PBE0 predicts that KVO3 (potassium vanadium oxide) (space group Pbcm, orthorhombic) has an optical permittivity ε_opt of 2.88.